Ca3Re4Ge4 (calcium rhenium germanide) in I-43m, No. 217 by r2SCAN -> magnetic moment 0.00 μB per atom
CaTi4O9 (calcium titanium oxide) in P4/n, No. 85 by r2SCAN+rVV10 -> magnetic moment 0.00 μB per atom
intermetallic Cu8Ga in I4/mmm, No. 139 by r2SCAN -> magnetic moment 0.00 μB per atom
Ca4MgPb3 in Im-3m by r2SCAN -> magnetic moment 0.00 μB per atom
BaCuTeF in P4/nmm, No. 129 by r2SCAN -> magnetic moment 0.00 μB per atom
Sr5Nb4O15 (strontium niobium oxide) in P-3c1, No. 165 by r2SCANh -> magnetic moment 0.00 μB per atom
layered perovskite Sr2Nb2O7 in Cmc21, No. 36 by HSE06 -> magnetic moment 0.00 μB per atom
MgTi2O2(PO4)2 in P21/c, No. 14 by HSE06 -> magnetic moment 0.00 μB per atom
Li4Mn3O8 (lithium manganese oxide) in C2/m, No. 12 by r2SCAN+U (remark: the magnetic order is undecided) -> magnetic moment 0.60 μB per atom
Ti4CN in P21/c, No. 14 by r2SCAN+rVV10 -> magnetic moment 0.00 μB per atom
Th2N2S in P-3m1 by r2SCAN+rVV10 -> magnetic moment 0.00 μB per atom
tavorite LiMn(PO4)(OH) by r2SCAN -> magnetic moment 0.00 μB per atom